formula, system, functional, remark, result
"bare CoSi2(111), ending in a Si-Co-Si trilayer", "reaction [C4H9S]* + Hf(NMe2)4 → NMe2* + [C4H9S]Hf(NMe2)3 (Hf(NMe2)4 = tetrakis(dimethylamido)hafnium) at a full inhibitor layer of butanethiol (bound by BuSH → C4H9S* + H*; 3.6 per nm²), less one molecule per cell,, 1.10 nm² cell", r2SCAN+rVV10, -, "dTS(Hf–S), reacting atoms 2.71 Å; dTS(Hf–N), reacting atoms 3.62 Å; dTS(N–Co), reacting atoms 2.48 Å"
bare W(110) slab, "reaction [C2H5S]* + Hf(NMe2)4 → NMe2* + [C2H5S]Hf(NMe2)3 (Hf(NMe2)4 = tetrakis(dimethylamido)hafnium) at a full inhibitor layer of diethyl disulfide (bound by Et2S2 → 2 C2H5S*; 2.7 per nm²), 1.48 nm² cell", r2SCAN+rVV10, -, "dTS(Hf–S), reacting atoms 2.69 Å; dTS(Hf–N), reacting atoms 2.27 Å; dTS(N–W), reacting atoms 2.77 Å; dTS(S–W), reacting atoms 3.62 Å"
amorphous HfO2 with 6.7 OH per nm², "reaction [C4H9S]* + HfCpCl3 → Cl* + [C4H9S]Hf(C5H5)Cl2 (HfCpCl3 = trichloro(cyclopentadienyl)hafnium) at a full inhibitor layer of butanethiol (bound by BuSH + OH* → C4H9S* + H2O; 3.3 per nm²), less one molecule per cell,, 1.19 nm² cell", r2SCAN+rVV10, an unconfirmed saddle; one patch of a glass that a learned potential made, shorter forming-or-breaking Hf-S distance at the TS 2.72 Å; longer active Hf-S distance in the transition state 3.26 Å; shorter forming-or-breaking Cl-Hf distance at the TS 2.70 Å; longer active Cl-Hf distance in the transition state 3.56 Å
bare Ru(0001) slab, "reaction [C6H5S]* + HfCp(NMe2)3 → NMe2* + [C6H5S]Hf(C5H5)(NMe2)2* (HfCp(NMe2)3 = (cyclopentadienyl)tris(dimethylamido)hafnium) at a full inhibitor layer of benzenethiol (bound by PhSH → C6H5S* + ½ H2; 1.9 per nm²), 1.57 nm² cell", r2SCAN+rVV10, an unconfirmed saddle, "dTS(Hf–S), reacting atoms 2.71 Å; dTS(Hf–N), reacting atoms 2.63 Å; dTS(N–Ru), reacting atoms 2.62 Å"